Simulation summary

| crystal | space group | system | functional | remark | result | experiment |
|---|---|---|---|---|---|---|
| Al2 Ca2 Cd15 O32 Si6 | P-1, No. 2 | neutral Cd-site vacancy | r2SCAN | - | total magnetic moment change ΔM upon vacancy formation 1.99 μ_B | - |
| RbK2NaMg6Sn2O12 | C2/m | (001) surface | G0W0 from r2SCAN, with the vacuum from r2SCAN | - | G₀W₀ ionisation potential (IP) 2.79 eV; electron affinity χ at the G_0W_0 level -3.28 eV | - |
| Bi1 In1 O6 Te1 | P-31c, No. 163 | - | r2SCAN | no self-trapped carrier was found | hole self-trapping energy 0.00 eV | - |
| K3Na3Sb2O8 | P2 | - | PBEsol | - | modulus of rigidity (G) 34 GPa; Young's modulus E 88 GPa | - |
| CuAl2Si4O12 | P-1 | - | r2SCAN+U+rVV10 | - | E_exfol 17.1 meV/Å² | - |
| ZrTiN2 | R-3m | (10-14) surface | r2SCAN | - | electron work function 3.38 eV | - |
| H2 Na1 O4 Sb1 | C2/c, No. 15 | - | r2SCAN+rVV10 | - | mean atomic volume 10.8 A^3/atom | - |
| N5 Ti4(2 0 1) | C2/m, No. 12 | - | r2SCAN | - | electron work function 4.18 eV | - |
| Al1 La1 N1 O5 Sr1 Ta1 | Imm2, No. 44 | - | r2SCAN | - | net magnetization 0.00 μB per atom | - |
| S2 Ta1 | P63mc, No. 186 | - | optB86b-vdW | - | enthalpy of formation -1.11 eV/atom | S2 Ta1 (hexagonal): formation enthalpy = -354 kJ/mol (298 K) |
| Cu1 Pt4(1 0 1) | I4/m, No. 87 | - | r2SCAN | - | specific surface energy 1.98 J m⁻² | - |
| Ba1 Hf2 Pb2 S7(1 0 0) | Cmc21, No. 36 | - | r2SCAN | - | specific surface energy 0.16 J m⁻² | - |